| Crystal | Space group | Method | Remark | Energy relative to the rock-salt phase [meV/atom] |
|---|---|---|---|---|
| GeTe | F-43m | DFT-HSE06 | doubtful: it includes the strain energy of another functional's geometry | 250.8 |